compound; system; theory; remark; quadrupole coupling C_Q of ⁷¹Ga [MHz]; field-gradient asymmetry η
amorphous InGaZnO4 (cooled at 3 K/ps); "Ga atom (bonded to 4 O; 3.40 Å from the defect) at an O vacancy (charge +2; the missing O was bonded to 1 In, 1 Ga and 1 Zn; nearest metals Ga at 2.2 Å, In at 2.3 Å, Zn at 2.3 Å, Zn at 2.7 Å and Zn at 3.2 Å)"; r2SCAN; "such values missed their lab check; a learned potential made the glass; the sign means little, as η is near 1"; -19.3; 0.96